Computed values

When a two-dimensional (2D) nanosheet of monoclinic HfSnS4 [C2/m, No. 12] (3 ML) is calculated with PBE+D3(BJ), the mean distance to the nearest neighbour is 2.549 Å, the height between the outermost atoms is 14.62 Å and the mean spacing of the layers is 5.837 Å.
We ran r2SCAN meta-GGA on a (110) slab of tetragonal HfSnO4 [I41md, No. 109] (4.8 Å thick film) and found that its mean distance to the nearest neighbour is 1.971 Å, its distance between the film's outermost nuclei is 4.423 Å and its shortest distance between two atoms is 1.947 Å.
We ran DFT (PBEsol) on the (11-20) surface of Na5Cl4Br [R-3m] (8.0 Å film) and found that its mean distance to the nearest neighbour is 2.722 Å, its distance between the film's outermost nuclei is 6.474 Å and its shortest distance between two atoms is 2.688 Å.
When a sheet of In2S3 [R-3m] (2 layers) is calculated with r2SCAN+D3(BJ), the mean distance to the nearest neighbour is 2.572 Å, the height between the outermost atoms is 15.00 Å and the mean spacing of the layers is 8.991 Å.